First-principles data

With LDA, we obtain for Ni<sub>3</sub>Zn<sub>3</sub>Ge<sub>2</sub> (Pm) (+1.5% biaxial strain in the (001) plane) a mean density of states in a window of roughly ±0.2 eV centred on E<sub>F</sub> of 0.404 states/eV per atom.